Compound & Case & Theory & Remark & Result \\
\hline
reaction CoCp2* → Co(Cp)* + (Cp)* on Co(0001) & - & optB88-vdW//rev-vdW-DF2 & this method puts whole depositions too far uphill & energy change of the surface reaction, each species adsorbed on its own -1.46 eV \\
transfer of one nitrogen atom from adsorbed MoN(CO) to the Mo/N-terminated β-Mo2N(001) surface to leave adsorbed Mo(CO) & - & r2SCAN+rVV10//rev-vdW-DF2 & this method puts whole depositions too far uphill & energy change of the surface reaction, each species adsorbed on its own 0.21 eV \\
surface reaction Si2H6* + Br* → SiH3SiH2* + HBr* on the Si-terminated (112) surface of tetragonal WSi2 & - & rev-vdW-DF2 & not checked against measurements & energy change of the surface reaction, each species adsorbed on its own 0.62 eV \\
*CH3C(CH2)(CH3)N → *CH3C(CH2)CH3 + *N over Mo(321) & - & RPBE//rev-vdW-DF2 & not checked against measurements & energy change of the surface reaction, each species adsorbed on its own -0.60 eV \\
*N2O → *NO + *N over Ru(0001) & - & rev-vdW-DF2 & not checked against measurements & energy change of the surface reaction, each species adsorbed on its own -2.16 eV \\
amorphous-phase HfSiO4 & reaction Hf-O + HCl → Hf-Cl + H-O of one molecule with one Hf-O bond, at one representative 2.24 Å Hf–O bond, attacked Hf coordinated by 6 O, leaving O by 1 Si and 2 Hf at 104° and 127° to that bond & rev-vdW-DF2 on r2SCAN+rVV10 geometries & the same calculation in r2SCAN+rVV10 missed its lab check on reaction energies; a learned potential made the glass; other bonds change too; the search is unsure in glasses with a metal; the molecule splits at another bond first; the attacked bond doesn't fully break & energy of reaction from the separated gas molecule and glass, negative when energetically favored 0.61 eV \\
amorphous MoO3 with 4.1 OH per nm² (a model of molybdenum's native oxide) & reaction HfCp2Cl2 → Hf(C5H5)2Cl* + Cl* (HfCp2Cl2 = dichlorobis(cyclopentadienyl)hafnium), 1.46 nm² cell & optB88-vdW//r2SCAN+rVV10 & not checked against measurements; one patch of a glass that a learned potential made & ΔEr for forming the adsorbed products from the non-interacting reactants -1.47 eV \\
breakdown of Ir(CH2CHCH2)2(CH2CCH2) already adsorbed on iridium (111) into Ir(CH2CHCH2)2* and CH2CCH2* & - & rev-vdW-DF2 & this method puts whole depositions too far uphill & energy change of the surface reaction, each species adsorbed on its own -0.29 eV \\